We ran PBE0-D3(BJ) on the gas-phase reaction Ti(OMe)4(NH3) → Ti(OMe)4 + NH3 and found that its Ti-N bond length to the leaving ligand in the reactant is 2.296 Å, its total Mayer-Wiberg bond order to the leaving ligand is 0.28, its relaxed force constant of the breaking bond is 77 N/m, its sum of Bader atomic charges over the leaving ligand in the reactant is 0.09 e and its electronic dissociation energy with fragments kept at their geometries in the reactant is 93 kJ/mol.
We ran PBE0-D3(BJ) on the gas-phase reaction TiCl3(NHEt) → TiCl3 + NHEt and found that its Ti-N bond length to the leaving ligand in the reactant is 1.826 Å, its total Mayer-Wiberg bond order to the leaving ligand is 1.23, its relaxed force constant of the breaking bond is 396 N/m, its sum of Bader atomic charges over the leaving ligand in the reactant is -0.34 e and its electronic dissociation energy with fragments kept at their geometries in the reactant is 348 kJ/mol.